Calculated properties

Compound; Space group; Case; Theory; Remark; Result
Nd₂CoMnO₆; P2₁/c, No. 14; -; DFT-HSE06; 4f levels left out; theoretical E_g^dir 3.32 eV
Be₂AlCN; P3m1, No. 156; -; DFT-r2SCAN; -; formation energy -0.63 eV atom⁻¹
LiCuFeAlO₄; P3m1, No. 156; -; r²SCAN+U; -; incompressibility 151 GPa
Cs3FeI5; I4/mcm; -; r²SCAN+U+rVV10; -; "rigidity modulus 7 GPa; Young's modulus 17 GPa"
ZnB2O4; R-3; -; DFT-HSE06; -; theoretical band gap 6.97 eV
NaAlTe₂(001) slab; C2/m, No. 12; -; DFT-r2SCAN; -; ionization energy 4.95 eV
In₂WN₂; P6₃/mmc, No. 194; -; DFT-r2SCAN; -; formation energy -0.28 eV atom⁻¹
MnZrO3; R3c; -; r²SCANh; -; theoretical band gap 4.15 eV
TiTaC2; R-3m; -; DFT-r2SCAN; -; total magnetic moment per atom 0.00 Bohr magnetons per atom
Ta7BiP; Amm2; -; r²SCAN+rVV10; -; "ρ 15.10 g/cm^3; energy relative to competing phases 320 meV/atom; cohesive energy per atom 7.15 eV atom⁻¹; DOS at the Fermi level 0.62 per eV per atom"
MgAlGeN₃; P2₁, No. 4; -; DFT-r2SCAN; -; formation energy -1.02 eV atom⁻¹
YAl₃Se₆; P1, No. 1; -; r²SCAN+rVV10; -; mean atomic volume 26.2 A^3/atom
Hf2WO7; P21/c; -; r²SCAN+rVV10; -; formation energy -3.19 eV atom⁻¹
La₂MnCd₂P₄; P2₁/m, No. 11; -; DFT-r2SCAN; -; theoretical band gap 0.00 eV
Ti2Mn2FeAl; Cmcm; (110) surface; DFT-r2SCAN; -; surface formation energy 2.10 J m-2
Th₂HfO₆(111) slab; P2/c, No. 13; -; DFT-r2SCAN; -; surface formation energy 1.18 J m-2